1. gold tin antimonide (AuSn2Sb) [R-3m], +3% biaxial strain in the (0001) plane: LAK density of electronic states g(E) within roughly 0.2 eV on either side of the Fermi level 0.419 states/eV per atom, mean Fermi velocity ⟨vF⟩ 9.337 10⁵ m/s, strain energy per atom 7.600 meV per atom, ⟨σ∥⟩ (tension positive) 1.336 GPa
2. cesium tin hydride (CsSnH) [Ama2], +2.25% shear strain between [010] and [100]: PET-MAD-S 1.6 (machine-learned potential) strain energy per atom 0.290 meV per atom, shearing stress 0.115 GPa
3. Cd4SSe2Te [P4/mmm]: DFT-LDA density of electronic states g(E) within roughly 0.2 eV on either side of the Fermi level 0.282 states/eV per atom
4. MgCs2GeCl6 [Fm-3m]: HSE06 hybrid DFT calculated minimum direct energy gap 4.394 eV